r2SCAN gives monoclinic La12Y11InO24(O2)12(010) (Cm) a surface energy of 1.12 J/m².

r2SCAN+rVV10 predicts that tetragonal Ag2CuGeSe4(102) (I-42m) has a surface energy of 0.50 J/m².

r2SCAN+rVV10 predicts that orthorhombic Tl2PbSb(230) (Pbcm) (remark: perhaps lowered by a distortion) has a surface energy of 0.43 J/m².

r2SCAN predicts that monoclinic CuGeAsS(010) (Cc) has a surface energy of 0.47 J/m².

RPBE predicts that alpha-diplatinum silicide(213) has a surface energy of 1.16 J/m².

r2SCAN gives cubic Ag3Sn3Ge2P6(211) (I-43m) (remark: perhaps lowered by a distortion) a surface energy of 0.76 J/m².

r2SCAN predicts that cubic Nb6OsPd(210) (Pm-3) has a surface energy of 2.68 J/m².

r2SCAN gives the (11-2) surface of SbO(PO4) (C2/c) a surface energy of 1.14 J/m².